Calculations on N_{O} in hexagonal germania (net magnetization 1 μB (q = 0), 0 μB (q = -1)) with HISS (remark: this method missed its lab check) yield a transition level ε(0/-) measured from the VBM of 4.37 eV and a transition level ε(0/-) measured down from the CBM of 2.55 eV. With r2SCAN + T-matrix and Boltzmann transport, we obtain for Zn_{i} in monoclinic gallium(III) oxide (+2 charge state, 1 × 10²⁰ defects per cm³, excluding scattering by free carriers, isotropic average) (remark: this method missed its lab check on dopants that give free carriers; the defect's scattering is probably a little low) a lattice contribution to the thermal conductivity at 200 K of 19.3 W m-1 K-1, a lattice contribution to the thermal conductivity at 400 K of 10.3 W m-1 K-1 and a lattice contribution to the thermal conductivity at 600 K of 7.20 W m-1 K-1. Calculations on a Ga atom (bonded to 4 O; 2.48 Å from the defect) at interstitial H (charge -1; as a hydroxyl; nearest metals Ga at 2.4 Å, Ga at 2.5 Å, Ga at 2.8 Å, In at 2.9 Å and In at 3.2 Å) in amorphous indium gallium oxide with an atomic In:Ga ratio of 1:2 with r²SCAN (remark: such values missed their lab check; a learned potential made the glass; metals trap two of the electrons, and in HSE06 such forms are almost never as stable as charge +1; includes a lasting rearrangement of the glass; the sign means little, as η is near 1) yield a NQCC C_Q for Ga-71 of -14.6 MHz and a quadrupolar asymmetry parameter η_Q of 0.99. With HSE06-D3(BJ)//r2SCAN+rVV10, we obtain for the etch step (*N)Si(OH)3 + H2O(g) → *NH + Si(OH)4(g) (H2O breaking the last Si-N back bond; once the site has reacted with 2 H2O; the site also has a dative bond to *NH2) on β-Si3N4(10-10) with 4.5 NH2 and 4.5 NH per nm² (1.32 nm² cell) (remark: not checked against measurements) a pre-reaction adsorption energy (negative = favorable) of -0.70 eV, a ΣE(isolated products) − ΣE(isolated reactants) of -0.06 eV, a reaction energy from separated reactants to adsorbed products of -1.50 eV and an energy required to desorb the volatile reaction product of 1.44 eV.